First-principles data

Task: estimate the r2SCAN+rVV10 result for RbHBrF (Cm).
Answer: energy separation between the two highest valence bands 0.04 eV

Q: What does r2SCAN+rVV10 give for Sr2CeHfAs4 (P2/m)?
A: The energy separation between the two highest valence bands is 0.00 eV.

Q: What does r²SCAN give for CoAsP (P2_1/c)?
A: The energy separation between the two highest valence bands is 0.44 eV.

Q: What does r2SCAN+rVV10 give for tetragonal Ag2HgI4?
A: The energy separation between the two highest valence bands is 0.00 eV.

Task: estimate the r2SCAN+rVV10 result for C19H13ClO2 (P2_1).
Answer: energy separation between the two highest valence bands 0.00 eV

Q: What does r2SCAN+rVV10 give for C13H16F3NO (P-1)?
A: The energy separation between the two highest valence bands is 0.00 eV.

Task: estimate the r2SCAN+rVV10 result for LiAlBr4 (I-4).
Answer: energy separation between the two highest valence bands 0.08 eV

Task: estimate the r²SCAN result for LuScN2 (R-3m).
Answer: energy separation between the two highest valence bands 0.01 eV